DFT-HSE06 gives the Si dangling bond with one back bond each to Ge, O and Si near the SiO2/Si0.5Ge0.5(001) interface (Si0.5Ge0.5 strained to Si) (0.7 Å into the Si0.5Ge0.5 from interface 2, total charge +1, reaction: Si-H → bare Si + H in a nearby bond) (remark: one path at one site in one model; the products have a lower arrangement; this method missed its lab check) an energy of the final state relative to the neutral passivated site alone and a hole at the valence edge of Si0.5Ge0.5 of 2.44 eV.